| formula | space group | system | functional | remark | density of states N(E) averaged over approximately EF ± 0.2 eV [states/eV per atom] |
|---|---|---|---|---|---|
| SrSn4(110) slab | Cmcm, #63 | slab thickness = 18.3 Å | PBEsol | doubtful | 0.507 |